Calculated properties

When Ag2Ni3Zn [P4/mmm] is calculated with DFT-HSE06 (remark: doubtful: it relaxed to a cell whose proportions differ from the given one's by over 8%), the calculated E<sub>g</sub> is 0.00 eV.
We ran rev-vdW-DF2 on HfTeF<sub>2</sub> [R3m, No. 160] (remark: doubtful) and found that its average electron effective mass is 1.63 m_e.
We ran vdW-DF-C09 on MoGeC<sub>2</sub> [P3m1, No. 156] and found that its calculated E<sub>g</sub> is 0.00 eV.
We ran rSCAN on AlGa3S6 [P1] (remark: doubtful: it includes the strain energy of another functional's geometry) and found that its formation energy per atom is -0.94 eV atom⁻¹.